DFT results

1. a 4-layer stack of BN in Ab Ba Ab Ba stacking, sites lettered from the bottom, anions in capitals: optB86b-vdW (remark: not checked against measurements) interlayer gap d between layers 1 and 2 from the bottom, measured between facing atomic planes 3.270 Å, interlayer gap d between layers 2 and 3 from the bottom, measured between facing atomic planes 3.260 Å, interlayer gap d between layers 3 and 4 from the bottom, measured between facing atomic planes 3.270 Å
2. a stack of MoSe2, WSe2 and WSe2 (bottom to top) in AbA BcB CaC stacking, sites lettered from the bottom, anions in capitals, strained to a common lattice: DFT (LDA) (remark: not checked against measurements) interlayer gap d between layers 1 and 2 from the bottom, measured between facing atomic planes 3.065 Å, interlayer gap d between layers 2 and 3 from the bottom, measured between facing atomic planes 3.083 Å
3. 4-layer WS₂ with AbA CaC AcA CaC stacking, site order: bottom to top, uppercase = anion: r2SCAN+rVV10 interlayer gap d between layers 1 and 2 from the bottom, measured between facing atomic planes 3.128 Å, interlayer gap d between layers 2 and 3 from the bottom, measured between facing atomic planes 3.127 Å, interlayer gap d between layers 3 and 4 from the bottom, measured between facing atomic planes 3.135 Å
4. AbA CaC AcA CbC stacking polytype of 4-layer MoS₂, site order: bottom to top, uppercase = anion: rev-vdW-DF2 (remark: not checked against measurements) interlayer gap d between layers 1 and 2 from the bottom, measured between facing atomic planes 3.019 Å, interlayer gap d between layers 2 and 3 from the bottom, measured between facing atomic planes 3.041 Å, interlayer gap d between layers 3 and 4 from the bottom, measured between facing atomic planes 3.019 Å
5. 3-layer stack of H-MoTe2 in AbA BcB CbC stacking, site order: bottom to top, uppercase = anion: DFT (LDA) (remark: not checked against measurements) interlayer gap d between layers 1 and 2 from the bottom, measured between facing atomic planes 3.336 Å, interlayer gap d between layers 2 and 3 from the bottom, measured between facing atomic planes 3.281 Å
6. few-layer MoSe₂ (8 layers, stacked AbA/BcB/CaC/AbA/BcB/CaC/AbA/BcB), site order: bottom to top, uppercase = anion: rev-vdW-DF2 (remark: not checked against measurements) interlayer gap d between layers 1 and 2 from the bottom, measured between facing atomic planes 3.151 Å, interlayer gap d between layers 2 and 3 from the bottom, measured between facing atomic planes 3.154 Å, interlayer gap d between layers 3 and 4 from the bottom, measured between facing atomic planes 3.155 Å, interlayer gap d between layers 4 and 5 from the bottom, measured between facing atomic planes 3.155 Å, interlayer gap d between layers 5 and 6 from the bottom, measured between facing atomic planes 3.155 Å, interlayer gap d between layers 6 and 7 from the bottom, measured between facing atomic planes 3.153 Å
7. 6-layer stack of InSe in AbbA BccB CaaC AbbA BccB CaaC stacking, site order: bottom to top, uppercase = anion: optB86b-vdW (remark: not checked against measurements) interlayer gap d between layers 1 and 2 from the bottom, measured between facing atomic planes 3.014 Å, interlayer gap d between layers 2 and 3 from the bottom, measured between facing atomic planes 3.007 Å, interlayer gap d between layers 3 and 4 from the bottom, measured between facing atomic planes 3.005 Å, interlayer gap d between layers 4 and 5 from the bottom, measured between facing atomic planes 3.007 Å, interlayer gap d between layers 5 and 6 from the bottom, measured between facing atomic planes 3.015 Å
8. 6-layer WSe₂ slab with the stacking sequence AbA BcB CaC AbA BcB CaC, site order: bottom to top, uppercase = anion: r2SCAN+rVV10 interlayer gap d between layers 1 and 2 from the bottom, measured between facing atomic planes 3.273 Å, interlayer gap d between layers 2 and 3 from the bottom, measured between facing atomic planes 3.267 Å, interlayer gap d between layers 3 and 4 from the bottom, measured between facing atomic planes 3.266 Å, interlayer gap d between layers 4 and 5 from the bottom, measured between facing atomic planes 3.266 Å, interlayer gap d between layers 5 and 6 from the bottom, measured between facing atomic planes 3.274 Å
9. three-layer MoS₂/MoS₂/WS₂ van der Waals heterostructure in the AbA CaC AcA configuration (listed from the bottom up), registry given bottom first, anions in caps, strained to a shared lattice constant a: r2SCAN+rVV10 (remark: not checked against measurements) interlayer gap d between layers 1 and 2 from the bottom, measured between facing atomic planes 3.100 Å, interlayer gap d between layers 2 and 3 from the bottom, measured between facing atomic planes 3.130 Å
10. 5-layer stack of GaSe in AbbA BccB CaaC AbbA BccB stacking, site order: bottom to top, uppercase = anion: r2SCAN+rVV10 interlayer gap d between layers 1 and 2 from the bottom, measured between facing atomic planes 3.303 Å, interlayer gap d between layers 2 and 3 from the bottom, measured between facing atomic planes 3.295 Å, interlayer gap d between layers 3 and 4 from the bottom, measured between facing atomic planes 3.295 Å, interlayer gap d between layers 4 and 5 from the bottom, measured between facing atomic planes 3.303 Å
11. a stack of α-In2Se3 (fourfold side down), α-In2Se3 (fourfold side down) and α-In2Se3 (fourfold side up) (bottom to top) in AbBcA BaAcB AcBbA stacking, sites lettered from the bottom, anions in capitals: optB86b-vdW (remark: not checked against measurements; rough, as the gap is nearly or fully closed) interlayer gap d between layers 1 and 2 from the bottom, measured between facing atomic planes 2.991 Å, interlayer gap d between layers 2 and 3 from the bottom, measured between facing atomic planes 2.821 Å
12. 3-layer stack of GaS in AbbA CaaC AccA stacking, site order: bottom to top, uppercase = anion: DFT (LDA) (remark: not checked against measurements) interlayer gap d between layers 1 and 2 from the bottom, measured between facing atomic planes 3.009 Å, interlayer gap d between layers 2 and 3 from the bottom, measured between facing atomic planes 3.054 Å